First-principles data

Q: What does HSE06 give for Ga<sub>2</sub>Si<sub>2</sub>O<sub>7</sub> in C2/m, No. 12 (-3.6% uniaxial strain along [001])?
A: The theoretical bandgap energy is 5.64 eV.

Q: What does r²SCAN give for Pt<sub>5</sub>W in P4/mmm, No. 123 (at 8 GPa)?
A: The mean density of states in a window of roughly ±0.2 eV centred on E<sub>F</sub> is 1.104 states/eV per atom.

Task: estimate the MS-B86bl result for Au<sub>2</sub>Ca<sub>4</sub>O in P2<sub>1</sub>/m, No. 11 (remark: doubtful: it includes the strain energy of another functional's geometry).
Answer: E<sub>f</sub> -1.17 eV atom⁻¹

Q: What does r²SCAN give for La<sub>2</sub>MgSiO<sub>6</sub> in R-3, No. 148?
A: The theoretical bandgap energy is 4.47 eV.

Q: What does LDA (VWN) give for Ga<sub>2</sub>Au<sub>2</sub>CaSr in P-3m1, No. 164 (-3% uniaxial strain along [0001])?
A: The theoretical bandgap energy is 0.00 eV.

Q: What does LDA give for Ni<sub>2</sub>SiO<sub>4</sub> in Fd-3m, No. 227?
A: The magnetic moment is 0.57 μB per atom.

Task: estimate the MACE-MPA-0 (machine-learned potential) result for Fe<sub>4</sub>PdCo<sub>2</sub> in I4mm, No. 107.
Answer: volume 12.3 Å^3/atom

Q: What does evGW0@r2SCAN give for NbAlO<sub>4</sub> in P2<sub>1</sub>2<sub>1</sub>2, No. 18 (-1% biaxial strain in the (100) plane)?
A: The theoretical bandgap energy is 4.15 eV.

Task: estimate the PET-OMat-S (machine-learned potential) result for Sn<sub>2</sub>HgCa<sub>4</sub> in R-3m, No. 166.
Answer: isotropic shear modulus μ (Hill approximation) 22.69 GPa, Hill-averaged Young's modulus 55.16 GPa, single-crystal elastic constant C11 62.74 GPa, single-crystal elastic constant C12 17.12 GPa, single-crystal elastic constant C13 17.37 GPa and single-crystal elastic constant C33 61.57 GPa

Task: estimate the rVV10 result for C<sub>18</sub>H<sub>8</sub>N<sub>4</sub>Te<sub>2</sub> in C2/m, No. 12 (at 1 GPa).
Answer: volume 10.5 Å^3/atom

Q: What does PET-OMat-S (machine-learned potential) give for TiMo2Si3C6 in P3m1?
A: The volume is 11.7 Å^3/atom.

Task: estimate the r²SCAN result for PbRb<sub>2</sub>Ge<sub>2</sub>Te<sub>4</sub> in C2/m, No. 12 (remark: doubtful).
Answer: directional harmonic mean hole mass ⟨1/m<sub>h</sub>*⟩⁻¹ 0.495 mₑ

Task: estimate the HSE06 result for pyrite-type SiN<sub>2</sub> (+2.4% biaxial strain in the (001) plane).
Answer: density 4.152 g/cc, avg. NN distance r<sub>NN</sub> 1.601 Å, d<sub>min</sub>(N–first shell) 1.465 Å, longest N–X distance (X = first-shell neighbor) 1.465 Å and strain perpendicular to the (001) plane -0.834 %

Task: estimate the GGA-PBEsol result for NbRbP<sub>2</sub>O<sub>8</sub> in C2/m, No. 12.
Answer: volume 16.0 Å^3/atom

Q: What does GGA-PBEsol give for In<sub>3</sub>AsSb<sub>2</sub> in Cm, No. 8 (+0.8% uniaxial strain along [010])?
A: The longest In–X distance (X = first-shell neighbor) is 3.721 Å.

Task: estimate the r²SCAN result for Ir<sub>2</sub>MoTiY in I-4m2, No. 119.
Answer: volume 19.2 Å^3/atom

Q: What does r²SCAN give for TaCrMo<sub>2</sub>N<sub>4</sub> in P-3m1, No. 164?
A: The bulk modulus B<sub>0</sub> is 360 GPa.

Task: estimate the MACE-MPA-0 (machine-learned potential) result for SbGa<sub>2</sub>NAs<sub>2</sub> in Imm2, No. 44 (remark: without LO-TO splitting).
Answer: highest-frequency Γ mode without LO–TO splitting 317 cm⁻¹

Task: estimate the HSE06 result for Cu<sub>2</sub>Ge<sub>2</sub>SSe<sub>3</sub> in Cmmm, No. 65 (remark: doubtful: it includes the strain energy of another functional's geometry).
Answer: E<sub>f</sub> -0.08 eV atom⁻¹

Task: estimate the r2SCAN+SOC result for HgTa<sub>3</sub>N in Cmcm, No. 63 (on the lattice of Ta3ZnN).
Answer: mean density of states in a window of roughly ±0.2 eV centred on E<sub>F</sub> 0.363 states/eV per atom

Q: What does PET-OMat-S (machine-learned potential) give for Cu<sub>5</sub>AuPt<sub>4</sub> in P4/mmm, No. 123?
A: The E<sub>f</sub> is -0.13 eV atom⁻¹.

Task: estimate the HSE06 result for CsSe3 in P-1 (+2.4% uniaxial strain along [001]).
Answer: theoretical bandgap energy 1.78 eV

Task: estimate the HSE06+D3(BJ) result for PtMoHfS<sub>6</sub> in P3m1, No. 156.
Answer: theoretical bandgap energy 0.00 eV

Q: What does HSEsol give for C<sub>2</sub>HgN<sub>2</sub>Se<sub>2</sub> in P2<sub>1</sub>/c, No. 14 (-2% uniaxial strain along [010])?
A: The theoretical bandgap energy is 3.15 eV.